## Co-Ni-Ag compound CoNiAg (space group I4mm)
PBEsol+SOC results
calculated Eg: 0.0 eV